compound, space group, case, theory, result
(10-12) Ir3Sn2Bi surface, No. 189, -, DFT (r2SCAN), surface energy γ 1.33 J/m^2
Cs3MnO4, No. 62, -, r²SCAN+U, calculated minimum direct band gap 2.36 eV; calculated band gap with SOC 2.35 eV
KGaAl2SnP4, R3m, -, r²SCAN+rVV10, "a-axis lattice thermal conductivity at 300 K (r2SCAN, phonon BTE) 13.75 W/m·K; lattice thermal cond. κ_latt ∥ b (T = 300 K, r2SCAN, Boltzmann eq.) 13.75 W/m·K; c-axis lattice thermal conductivity at 300 K from the Boltzmann transport equation with r2SCAN 2.18 W/m·K; phonon MFP at 50% of cumulative κL at 300 K from the Boltzmann transport equation with r2SCAN 37.9 nm; directionally averaged lattice thermal conductivity κl at 300 K for a monoisotopic composition (Peierls–Boltzmann equation, r2SCAN) 10.30 W/m·K; relative weight of four-phonon processes in the scattering of heat-conducting phonons at 300 K (r2SCAN Boltzmann transport) 10.7 %"
Ba3GaN3, No. 176, "temperature: 900, bands: hse06, carriers: electrons, doping: 19", "AMSET without the carriers' screening of phonons (r²SCAN's bands fitted to HSE06's, with spin-orbit coupling)", "μe (AMSET, 900 K) 16 cm²/(V s); AMSET electron mobility along the second-best axis at 900 K 20 cm²/(V s); ratio of POP to total scattering rate for electrons in the pristine crystal at T = 900 K 99 %; inverse electron lifetime due to polar phonons in the impurity-free crystal at 900 K 311.1 per ps; electron drift mobility μ computed using AMSET at a carrier density of 10¹⁹ cm⁻³ and 900 K 15 cm²/(V s); AMSET n-type conductivity at 900 K for n = 10¹⁹ cm⁻³ 24 S/cm"